hydroxylated anatase TiO2(001) with 4.7 terminal OH/nm², reaction O-Ti(NEtMe)3* + H2O → O-Ti(NEtMe)2(OH)* + HNEtMe (co-reactant's ligand exchange; following O-H* + Ti(NEtMe)4 → O-Ti(NEtMe)3* + HNEtMe; the grafted Ti is bonded to one O of the surface), 1.28 nm² cell by HSE06-D3(BJ)//r2SCAN+rVV10 (remark: r2SCAN+rVV10 missed its lab check on barriers; a barrierless path may exist; a higher saddle may lie on the way; the saddle covers only a later part of the step; the saddle covers only part of the step; the starting surface has a lower form) => barrier for the back reaction out of an intermediate 0.19 eV
HfSiO4 (I4_1/amd, #141), vacancy–La complex (V_O–La_Hf), in its lowest form at each charge by DFT-r2SCAN (remark: the supercell may bias an open shell's anisotropy; not checked against measurements) => change in formation energy per unit tensile biaxial strain in the (001) plane for charge state -2 with the Fermi level at the valence band maximum -205 meV/%, dE_f/dε for uniaxial stress ∥ [100] (ε > 0 in tension, q = -2, E_F = E_VBM, min. over orientations) -146 meV/%, max ∂E_form/∂ε for [100] uniaxial stress, tension positive, maximum taken over orientations, charge state q = -2, ε_F = VBM -49 meV/%